Simulation summary

Calculations on Mg<sub>16</sub>AuAl<sub>12</sub> in Cm, #8 with DFT-r2SCAN yield a main component V<sub>zz</sub> of the EFG tensor at Au of -11.5 ×10²¹ V/m², an electric field gradient asymmetry η at the gold nucleus of 0.90, an Au quadrupolar coupling magnitude of 152 MHz and a maximum gold nuclear quadrupole resonance (NQR) frequency of 85.7 MHz.